Calculated properties

rigid-ion Morse (force field) run on O₇Sr₃TiZr (I4mm) finished: bulk modulus B = 135 GPa
PET-OMAD-S (machine-learned potential) run on NbTiN2 (R3m) finished: bulk modulus B = 216 GPa
SevenNet-0+D3(BJ) (machine-learned potential) run on Ga₇InSSe₇ (P3m1) finished: bulk modulus B = 32 GPa
PET-OMat-S (machine-learned potential) run on Co₂O₄Ta (Imma) finished: bulk modulus B = 143 GPa